PBEsol ΔSCF on r²SCAN+rVV10 geometries predicts that a surface Ti atom (bonded to 5 N, and to C of the adsorbate; 0.1 Å below the adsorbate-free surface's top heavy atom) beside the adsorbed product of the step W(CO)6 → W(CO)5* + CO* on clean (100) surface of TiN (coverage = 0.86/nm2) (remark: its lab check passed, but had no case like this; the program warned about the relaxation's electronic state; its calibration, in a metal, may not carry over; the product may have lower forms) has a Ti 2p3/2 core-level binding energy (CLBE, Fermi-level reference, aligned to one measured peak) of 454.66 eV.
PBEsol ΔSCF on r²SCAN+rVV10 geometries gives a surface Ti atom (bonded to 6 O; 1.5 Å below the adsorbate-free surface's top heavy atom) beside intact adsorbed MoF6 on hydroxylated anatase TiO2(001), with 4.7 terminal OH per nm² (coverage 0.78 per nm²) (remark: its lab check passed, but had no case like this; the real surface's full reconstruction is left out; its calibration, in a metal, may not carry over; at best metastable, as a reacted form is lower; less sure for a transition metal in a compound) a Ti 2p3/2 BE (vs. E_vac of the adsorbate-free surface, one-point calibration to experiment) of 463.02 eV.
PBEsol ΔSCF on r²SCAN+rVV10 geometries gives a surface Ti atom (bonded to 8 Si, and to O of the adsorbate; 0.1 Å above the adsorbate-free surface's top heavy atom) beside reacted W(CO)6 (split into C6O5W (on Si and Ti) and O (on Si and Ti)) on bare C54-TiSi2(001) (coverage 0.64 per nm²) (remark: its lab check passed, but had no case like this; the thin slab distorts; the surface is metastable, as it has a lower form; its calibration, in a metal, may not carry over; other products may be lower) a Ti 2p3/2 core-level binding energy (CLBE, Fermi-level reference, aligned to one measured peak) of 453.91 eV.